{"formula": "interstitial H in amorphous In-Sn-Zn oxide (In:Sn:Zn = 4:1:1)", "case": "charge -1, as a hydroxyl whose O is bonded to Zn at 2.04 Å, Sn at 2.19 Å, In at 2.28 Å, with the next O 1.83 Å from H", "xc": "r²SCAN", "remark": "a learned potential made the glass; this method's wavenumbers just missed their lab check", "harmonic O-H stretching frequency [cm-1]": 3140, "interatomic distance of the O–H bond [Å]": 0.996, "q_Bader(H) [e]": 0.60}
{"formula": "interstitial H in amorphous In2O3 (in cells of 150 atoms)", "case": "charge +1, as a hydroxyl whose O is bonded to In at 2.17 Å, In at 2.32 Å, In at 2.35 Å, with the next O 2.11 Å from H", "xc": "r²SCAN", "remark": "a learned potential made the glass; this method's wavenumbers just missed their lab check", "harmonic O-H stretching frequency [cm-1]": 3658, "interatomic distance of the O–H bond [Å]": 0.968, "q_Bader(H) [e]": 0.57}
{"formula": "H interstitial in amorphous In-Al-O (In:Al = 2:1)", "case": "charge +1, as a hydroxyl whose O is bonded to In at 2.16 Å, In at 2.22 Å, In at 2.44 Å, with the next O 1.89 Å from H", "xc": "r²SCAN", "remark": "a learned potential made the glass; this method's wavenumbers just missed their lab check", "harmonic O-H stretching frequency [cm-1]": 3441, "interatomic distance of the O–H bond [Å]": 0.982, "q_Bader(H) [e]": 0.61}
{"formula": "interstitial H in amorphous In-Al-Zn oxide (In:Al:Zn = 3:1:2)", "case": "charge -1, as a hydroxyl whose O is bonded to Al at 1.77 Å, Al at 1.95 Å, with the next O 1.69 Å from H", "xc": "r²SCAN", "remark": "a learned potential made the glass; this method's wavenumbers just missed their lab check", "harmonic O-H stretching frequency [cm-1]": 3329, "interatomic distance of the O–H bond [Å]": 0.981, "q_Bader(H) [e]": 0.60}
{"formula": "H interstitial in amorphous In-Sn-O (In:Sn = 1:1)", "case": "charge +1, as a hydroxyl whose O is bonded to Sn at 2.09 Å, In at 2.31 Å, In at 2.37 Å, with the next O 1.74 Å from H", "xc": "r²SCAN", "remark": "a learned potential made the glass; this method's wavenumbers just missed their lab check", "harmonic O-H stretching frequency [cm-1]": 3160, "interatomic distance of the O–H bond [Å]": 0.993, "q_Bader(H) [e]": 0.62}